First-principles data

We ran DFT-PBEsol on diffusion of the interstitial C along the Σ5 (310)[001] symmetric tilt grain boundary in fluorite CoSi2 (remark: not checked against measurements; the defect's lowest form includes an antisite, and might come apart; some host atoms leave their sites in the lowest form) and found that its ΔE_seg (reference: same defect in bulk CoSi2, negative = segregation favored) is -1.07 eV.